- Mo(NMe2)4 adsorbed on amorphous SiO2 with 4.1 F per nm², intact molecule, surface coverage 0.69 nm^-2: rev-vdW-DF2//r2SCAN+rVV10 (remark: not checked against measurements; one small patch, and a learned potential made the glass; the surface is metastable, as it has a lower form; at best metastable, as a reacted form is lower in r2SCAN+rVV10) electronic adsorption energy ΔE$_{ads}$, exothermic negative -0.61 eV
- O$_3$ on a-Al$_2$O$_3$ with 7.2 F per nm², intact molecule, surface coverage 0.90 nm^-2: RPBE-D3//r2SCAN+rVV10 (remark: not checked against measurements; the gap nearly closes, so it's sensitive to the cell and method; one small patch, and a learned potential made the glass; the surface is metastable, as it has a lower form) electronic adsorption energy ΔE$_{ads}$, exothermic negative -0.51 eV